First-principles data

a learned potential (on structures that it relaxed and DFT didn't) gives Mg$_{2}$IrSi (P6$_{3}$/mmc) (ion: Mg, by: vacancy, directions: 1) a ML-potential V_Mg hopping barrier E$_{mig}$ for the easiest percolating pathway of 0.09 eV.

r²SCAN gives Ac$_{2}$Sn$_{2}$O$_{7}$ (Fd-3m) a ΔE$_{f}$ of -2.8 eV/atom.

a fit to the RPA's screening (on r2SCAN's bands) predicts that half-Heusler TiIrSb (F-43m) has an inverse range of the dielectric screening of 1.41 Å⁻¹.

r²SCAN predicts that TaCo$_{3}$ (P6$_{3}$/mmc) has a largest site-resolved magnetic moment of 0.90 μ_B, a μ_0M_s of 0.45 T, an absolute value of the spin polarization at E$_{F}$ of 93 % and an energy gain of the FM state over the most stable alternative spin configuration of 7 meV per magnetic atom.

r²SCAN predicts that TaW$_{3}$N$_{6}$ (P6$_{3}$/mcm) has a cell volume per atom of 11 Å³/atom.

r2SCAN+rVV10 gives Li$_{2}$HfGeO$_{5}$ (P4/nmm) a G-modulus of 68 GPa and a modulus of elasticity of 175 GPa.

r²SCAN predicts that the (10-1) facet of TiO$_{2}$ (P2$_{1}$/m) has a surface energy per unit area of 0.5 J/m^2. Measurements on TiO2 (rutile, P42/mnm) find a mean surface energy of 2.2 J/m² (calorimetry).

PBE0 predicts that Ba$_{7}$Ca$_{8}$Be(O$_{2}$)$_{16}$ (P1) (NM calculation) has a theoretical bandgap energy of 5.4 eV.